Simulation summary

With r²SCAN+rVV10, we obtain for the band of the Si-O stretch of OH bonded to Si (mixed with the motion of the slab's own bonds; the lower in wavenumber of 2 such; 4 modes per cell) at the reacting site before the step O-H* + Hf(NEtMe)4 → O-Hf(NEtMe)3* + HNEtMe on a-SiO<sub>2</sub> surface at a coverage of 4.1 OH/nm² (1.5 nm² cell) (remark: one small patch, and a learned potential made the glass) a mean bond distance of the stretching bonds of 1.621 Å, a longitudinal Cartesian force constant between the bonded atoms of 27.8 eV/Å² and a relative contribution of the named vibration to the band of 73 %.